DFT results

With r2SCAN+rVV10, we obtain for a shorted capacitor of polar (Pca21) Hf0.5Zr0.5O2 (001) between Ti-ended TiN(111) electrodes (8 cation planes thick, ordered alloy, rock-salt TiN strained to fit the film, abrupt single-domain model, polarization counted from cubic fluorite, with Sc in place of all the outermost cations and 1/2 O removed for each outermost cation at its top interface, polarized away from the top interface, at the interface that the polarization points toward) (remark: not checked against measurements; the film became distorted at an interface; the film reconstructed here) a distance from the film's outermost cations to the electrode's first plane of 2.65 Å, a buckling of the electrode's first plane of 0.17 Å, a Bader charge of the nearer half of the electrode of 5.91 e/nm², a mean Bader charge of the film's outermost O of -1.41 e and a greatest height of the film's O beyond its outermost cations of 1.56 Å.